Computed values

DFT-r2SCAN run on monoclinic ZnSi3ON4(010) surface (Cc) finished: γ_surf = 1.6 J/m2
G0W0 from r²SCAN run on monoclinic ZrScLaBaO6 (C2/m), start: r²SCAN finished: minimum direct G0W0 band gap (r2SCAN starting point) = 5.72 eV, offset of the smallest direct gap above the band gap in G0W0 starting from r2SCAN = 0.00 eV
DFT-r2SCAN run on tetragonal Al2ZnSiN4 (I-42m) finished: modulus of elasticity in shear = 130 GPa, elastic modulus (E) = 325 GPa
r²SCAN+U run on double perovskite strontium copper tellurate finished: calculated band gap = 2.1 eV